With PBEsol, we obtain for a neutral Ca vacancy in Ca4InSb (space group P4/mmm) (24-atom cell) a density of states within about 0.4 eV of the Fermi level of 0.541 states/eV per atom.
Calculations on monoclinic Ti8C3N2 (space group C2/m) with r²SCAN+D3(BJ)-ATM yield a density of states within about 0.4 eV of the Fermi level of 0.458 states/eV per atom.